DFT results

Q: What does r2SCAN+D4 give for orthorhombic Ba2CaNa3P2Sb (space group Amm2) (remark: without LO-TO splitting)?
A: The top zone-centre optical mode is 224 cm-1.

Q: What does SevenNet-0 (machine-learned potential) give for orthorhombic scandium zirconium oxide (Sc2ZrO) (space group Cmmm) (remark: doubtful: it relaxed to a cell whose proportions differ from the given one's by over 8%; without LO-TO splitting)?
A: The top zone-centre optical mode is 374 cm-1.